Simulation summary

crystal	case	method	remark	result
(110) slab in vacuum with 5 cation layers cleaved from bulk rock-salt MgO (space group Fm-3m)	bare	HSE06 on r2SCAN+rVV10 geometries	not checked against measurements; the k-mesh can miss a band edge	mean IE of the two faces 5.45 eV; χ (mean of both faces) 2.12 eV; calculated bandgap energy (counting any surface states) 3.33 eV
vacuum-separated HfO₂ (100) slab containing 6 cation planes and constructed from the non-centrosymmetric orthorhombic structure (space group Pca2_1)	polar axis c, 1×2 cell, bare, doped with 1 Ti for Hf per 51 Å² cell, dopants in the middle layers	one-shot HSE06 on r2SCAN+rVV10 orbitals and geometries	not checked against measurements; the doped film is only metastable; the k-mesh can miss a band edge	ionisation potential referenced to the higher of the two faces' vacuum levels 8.43 eV; ionization potential (IP) at the face with the lower vacuum level 8.33 eV; EEA on the high-vacuum-level side of the film 3.63 eV; electron affinity relative to the lower of the film's two vacuum levels 3.53 eV; calculated bandgap energy (counting any surface states) 4.80 eV
a free-standing (210) film of 2 cation layers cut from brookite (Pbca) TiO2	indexed on a 9.2 × 5.4 × 5.1 Å cell, bare	r2SCAN+rVV10	not checked against measurements; the k-mesh can miss a band edge	mean IE of the two faces 7.86 eV; χ (mean of both faces) 4.52 eV; calculated bandgap energy (counting any surface states) 3.34 eV
a free-standing (110) film of 6 cation layers cut from tetragonal (P42/nmc) Hf0.5Zr0.5O2	indexed on a 3.6 × 3.6 × 5.2 Å cell, Hf and Zr in alternate planes, 1×2 cell, bare, held to its symmetry	HSE06 on r2SCAN+rVV10 geometries	this method missed its lab check; keeps its phase only while its symmetry is held; the k-mesh can miss a band edge	average bulk-referenced IP of the two surfaces 9.23 eV
a free-standing (-111) film of 6 cation layers cut from monoclinic (P21/c) HfO2	bare, doped with 1 Ta for Hf and 1 N for O per 44 Å² cell, dopants in the middle layers	r2SCAN+rVV10	not checked against measurements; the k-mesh can miss a band edge	ionisation potential referenced to the higher of the two faces' vacuum levels 6.85 eV; ionization potential (IP) at the face with the lower vacuum level 6.69 eV; EEA on the high-vacuum-level side of the film 3.05 eV; electron affinity relative to the lower of the film's two vacuum levels 2.89 eV; calculated bandgap energy (counting any surface states) 3.80 eV
β-Ga₂O₃(001) slab in vacuum (6 cation layers, bulk space group C2/m)	indexed on a 12.2 × 3.0 × 5.8 Å cell, 2×1 cell, with 2 × (O replaced by 2 F) on each face per 37 Å² cell	one-shot HSE06 on r2SCAN+rVV10 orbitals and geometries	this method missed its lab check; the k-mesh can miss a band edge	average bulk-referenced IP of the two surfaces 11.11 eV
10-cation-layer free-standing (112̄0) slab of hexagonal wurtzite ZnO (P63mc)	with 4 H2O taken up on each face per 29 Å² cell	one-shot HSE06 on r2SCAN+rVV10 orbitals and geometries	this method missed its lab check; some molecules are loosely bound and turn easily; sensitive to the arrangement of H; the k-mesh can miss a band edge	average bulk-referenced IP of the two surfaces 7.45 eV
a free-standing (110) film of 8 cation layers cut from zinc blende (F-43m) GaN	indexed on a 4.5 × 4.5 × 4.5 Å cell, bare	one-shot HSE06 on r2SCAN+rVV10 orbitals and geometries	this method missed its lab check; the k-mesh can miss a band edge	average bulk-referenced IP of the two surfaces 6.71 eV